DFT results

Pca2_1 ZrO<sub>2</sub>:Ca with 3.12% Ca on the cation sublattice and 1.56% compensating plus 1.56% uncompensated V_O on the O sublattice, stress-free, single Zr<sub>31</sub>CaO<sub>62</sub> special quasirandom structure, collective polarization reversal through the nonpolar tetragonal intermediate
functional: PBEsol
remark: the same calculation in r2SCAN+rVV10 missed its lab check; real films switch at far lower fields
intrinsic coercive field from the path's steepest slope (forward): 7.8 MV/cm
intrinsic coercive field from the path's steepest slope (backward): 6.0 MV/cm

amorphous indium gallium zinc oxide with an atomic ratio of In:Ga:Zn = 1:2:1, O atom (of a hydroxyl; neighbours Ga at 1.89 Å (which has 4 O), Ga at 2.19 Å (5 O); H at 0.999 Å; 1.0 Å from the defect) at an O vacancy holding two H (charge +2; as one H on metal and a hydroxyl; the missing O was bonded to 1 In, 2 Ga and 1 Zn; nearest metals Ga at 1.7 Å, Ga at 2.2 Å, In at 2.4 Å, Zn at 2.5 Å and Zn at 3.6 Å)
functional: LAK ΔSCF on r2SCAN geometries
remark: a learned potential made the glass; without the cell's charged background, about 0.2 eV higher per unit of positive charge
core-level O 1s binding-energy shift (relative to its element's mean in the defect-free film): 0.98 eV

pseudomorphic W overlayer on Ta(110)
functional: rev-vdW-DF2
remark: the same calculation in r2SCAN+rVV10 missed its lab check on wetting
energy per atom to add monolayer 1 from the unstrained bulk metal (negative if it wets): 0.35 eV
energy per atom to add monolayer 2 from the unstrained bulk metal: 0.07 eV
energy per atom to add monolayer 3 from the unstrained bulk metal: 0.08 eV
change in surface energy from the first monolayer, against the bulk metal: 0.73 J/m²
binding energy per atom of the first monolayer against free atoms (positive if bound): 8.38 eV
energy per atom to bury the first monolayer under the substrate's top layer: -0.38 eV

amorphous oxide of In and Ga in the atomic ratio 3:1, O atom (neighbours Ga at 2.01 Å (which has 5 O), In at 2.18 Å (6 O), In at 2.18 Å (5 O), In at 2.19 Å (6 O); 3.07 Å from the defect) at an O vacancy (charge +2; the missing O was bonded to 3 In and 1 Ga; nearest metals Ga at 1.9 Å, In at 2.3 Å, In at 2.5 Å, In at 2.5 Å and In at 3.4 Å)
functional: LAK ΔSCF on r2SCAN geometries
remark: not checked against measurements; a learned potential made the glass; includes a lasting rearrangement of the glass; without the cell's charged background, about 0.2 eV higher per unit of positive charge
core-level O 1s binding-energy shift (relative to its element's mean in the defect-free film): 0.14 eV

a-SiO<sub>2</sub> surface at a coverage of 4.1 Si-CH<sub>3</sub> nm⁻², etch step (*O)2Si(CH3)2 + HF(g) + H2O(g) → (*O)SiF(CH3)2 + *OH + H2O(g) (HF breaking the Si-O back bond, with H2O as the proton's relay), central Si with r(Si–O) = 1.64, 1.65 Å and r(Si–C) = 1.84, 1.85 Å before reaction, scissile bond 1.65 Å, A<sub>cell</sub> = 1.45 nm²
functional: rev-vdW-DF2//r2SCAN+rVV10
remark: not checked against measurements; a better way to the gas may need less; may include the release of crowding strain; one patch of a glass that a learned potential made; one site of one small amorphous model
desorption energy of the gaseous product: 0.14 eV

melt-quenched amorphous InGaZnO<sub>4</sub> (quench rate 270 K/ps), O atom (bonded to 2 Ga and 1 Zn; 3.44 Å from the defect) at interstitial H (charge +1; as a hydroxyl; nearest metals Ga at 2.3 Å, Ga at 2.5 Å, In at 3.2 Å, Ga at 3.4 Å and In at 3.5 Å)
functional: r²SCAN
remark: not checked against measurements; a learned potential made the glass; includes a lasting rearrangement of the glass; without the cell's charged background, about 0.2 eV higher per unit of positive charge; with the core hole its sign may differ
initial-state O 1s binding-energy shift (relative to its element's mean in the defect-free film): -0.16 eV
initial-state O 1s binding-energy shift (relative to the same atom without the defect): 0.19 eV

otherwise H-covered Si(110), reaction Si3H8(g) → Si3H7* + H* (dissociative adsorption) at two bonded surface atoms (bare Si and bare Si), 1.25 nm² cell
functional: transition-state theory on HSE06-D3(BJ)//r2SCAN+rVV10 with a CCSD(T) cluster correction
remark: r2SCAN+rVV10 missed its lab check on barriers
log10 of the rate constant of crossing the barrier in s⁻¹ (from the adsorbed state, 800 °C): 9.7
log10 of the rate constant of crossing the barrier in s⁻¹ (from the adsorbed state, 1000 °C): 10.1

wurtzite AlN with Be on 12.5% of the cation sites and Sn on 12.5% of the cation sites, stress-free, one quasi-random Al36Be6Sn6N48 cell
functional: r²SCAN
longitudinal sound speed along c at open circuit: 9.65 km/s

polar orthorhombic (Pca21) HfO2 with Zr on 50% of the cation sites, with the dopants filling adjacent cation planes in turn, normal to the polar phase's b axis, stress-free, Hf16Zr16O64 cell, single domain, axis 1 the long one and 3 along the polarization as counted from fluorite
functional: r2SCAN+rVV10
remark: not checked against measurements
piezoelectric constant e33: -1.53 C/m²
piezoelectric constant e31: -1.60 C/m²
piezoelectric constant e32: -1.65 C/m²
piezoelectric constant e15: -0.24 C/m²
piezoelectric constant e24: 0.68 C/m²

Mo<sub>3</sub>Si (space group No. 223), Ti<sub>Mo</sub> defect
functional: r²SCAN
remark: not checked against measurements
formation energy relative to that of Ti's most stable site (extreme Mo-rich limit, where a native defect costs no energy): 0.27 eV
formation energy relative to that of Ti's most stable site (extreme Si-rich limit, where a native defect costs no energy): 0.00 eV
formation energy relative to that of Ti's most stable site (chemical potentials midway between their two extremes): 0.00 eV

the gas-phase dissociative electron attachment e⁻ + GaHCl → GaH + Cl⁻
functional: CCSD(T)//ωB97X-D3(BJ)
remark: not checked against measurements
thermochemical threshold energy at 0 K: -0.68 eV

LuCoGe2 (space group Cmcm), r2SCAN structure, axes a < c < b
functional: HSE06 + Boltzmann transport with a constant relaxation time
remark: the same calculation in r2SCAN missed its lab check on Hall coefficients for a constant mean free path; so anisotropic that a polycrystal's value can lie far from the mean
ordinary weak-field Hall coefficient at 295 K (negative if electron-like) (field along a): 2.46 ×10⁻¹⁰ m³/C
ordinary weak-field Hall coefficient at 295 K (negative if electron-like) (field along b): 0.541 ×10⁻¹⁰ m³/C
ordinary weak-field Hall coefficient at 295 K (negative if electron-like) (field along c): 0.887 ×10⁻¹⁰ m³/C
ordinary weak-field Hall coefficient at 295 K (negative if electron-like) (averaged over directions): 1.30 ×10⁻¹⁰ m³/C

intermediate minimum on the reaction profile for Si–Ge scission by OH⁻ in the water-solvated SiGe model cluster Si(SiH<sub>3</sub>)<sub>2</sub>(OH)-GeH<sub>3</sub>, 3 further explicit waters, etchant at 1 mol/L, direct path with no adduct; at this point: with the bond broken and a new group on the center
functional: ωB97M-V/SMD//B3LYP-D4
intrinsic atomic orbital charge on the central Si: 1.06 e
intrinsic atomic orbital charge on the leaving Ge: -0.36 e

β-Si<sub>3</sub>N<sub>4</sub> (space group No. 176), O<sub>i</sub> defect, spin-polarized, total moment 0 μB at charge state 0 and 1 μB at charge state -1
functional: DD-r2SCAN
remark: a lower electronic state was found; one charge is never the lowest (negative U); the carrier changes its orbital on the way; such barriers missed their lab check, and real ones can be far lower
Marcus capture barrier (electron capture at charge 0): 0.02 eV
classical capture barrier from the configuration-coordinate curves (hole capture at charge -1): 0.00 eV
Marcus capture barrier (hole capture at charge -1): 0.02 eV

YAu<sub>2</sub> (space group No. 139), DFT-r2SCAN optimised crystal structure
functional: LAK + Boltzmann transport with a constant mean free path
remark: not checked against measurements
transverse orbital magnetoresistance Δρ/ρ (averaged over three axes, with field times mean free path at 100 T nm): 0.53 %
transverse orbital magnetoresistance Δρ/ρ (averaged over three axes, with field times mean free path at 1000 T nm): 21 %
longitudinal orbital magnetoresistance Δρ/ρ (averaged over three axes, with field times mean free path at 100 T nm): 0.25 %
longitudinal orbital magnetoresistance Δρ/ρ (averaged over three axes, with field times mean free path at 1000 T nm): 12 %

polar orthorhombic (Pca21) Hf0.5Zr0.5O2, (011) film at +3% biaxial strain, one quasi-random Hf16Zr16O64 cell, single domain, axis 1 the long one and 3 along the polarization as counted from fluorite
functional: LDA
remark: not checked against measurements
elastic constant C11: 278 GPa
elastic constant C22: 354 GPa
elastic constant C33: 354 GPa
elastic constant C23: 109 GPa
elastic constant C13: 73 GPa
elastic constant C12: 102 GPa

O_i in a-In-Ga-Zn-O (In:Ga:Zn = 3:1:1), at the position where it settles into a peroxide moiety at charge 0, one O threefold coordinated by In at 2.26, 2.29 and 2.31 Å, the other twofold at 2.27 and 2.28 Å
functional: HISS
remark: a learned potential made the glass; not checked against measurements, and a related check on crystals missed; a single hole may be bound too weakly; one site in one model
effective correlation energy U: -0.39 eV

ordered Ge<sub>0.25</sub>Si<sub>0.75</sub> (space group No. 115), In<sub>Ge</sub> defect, ordered alloy
functional: DD-RSH-CAM
remark: this method missed its lab check
highest stable charge: 0.00 e
lowest stable charge: -1 e

the gas-phase protolysis TaBr5 + CH3OH → Ta(CH3O)Br4 + HBr
functional: PBE0-D3(BJ)//ωB97X-D3(BJ)
remark: the same calculation in ωB97M-V missed its lab check on activation energies
activation enthalpy at 298 K (from separated reactants, singlet path): -10.1 kJ/mol

the gas-phase dissociative ionization e⁻ + IrCp(C2H4) → Ir(C2H4) + Cp⁺ + 2 e⁻
functional: PBE0-D3(BJ)//ωB97X-D3(BJ)
remark: not checked against measurements
thermochemical threshold energy at 0 K: 12.13 eV

the gas-phase dissociation GeH(GeH3)⁻ → GeH⁻ + GeH3
functional: ωB97M-V//ωB97X-D3(BJ)
remark: not checked against measurements
dissociation energy at 0 K: 2.76 eV

reaction Si(CH<sub>3</sub>)(OSiH<sub>3</sub>)<sub>3</sub> + H<sub>2</sub>O → CH<sub>4</sub> + Si(OH)(OSiH<sub>3</sub>)<sub>3</sub> in aqueous solution, purely implicit solvation in pure water, undissociated molecules at 1 M
functional: ωB97M-V/SMD//B3LYP-D4
remark: checked against only a few measurements
Gibbs energy of reaction at 25 °C: -94.9 kJ/mol
electronic energy of reaction: -84.5 kJ/mol

InAl7N8 (space group Cm), interstitial W, an ordered alloy, with the pure elements as reservoirs
functional: rev-vdW-DF2 with HSE06 band edges
remark: a lower state may be missing; not checked against measurements
formation energy with Fermi level in mid gap: 8.56 eV
most stable charge with Fermi level in mid gap: 2 e

aqueous cleavage of the Si-O bond of Si(OH)2-O in the ring Si(OH)2O(SiH2O)4 (a cluster model of SiO2) by F⁻, microsolvated by 3 extra waters, 1 mol/L etchant, associative route
functional: B3LYP-D4/C-PCM
remark: this method missed its lab check
Gibbs energy rise at 25 °C (between the two points that set ωB97M-V's barrier): 65.3 kJ/mol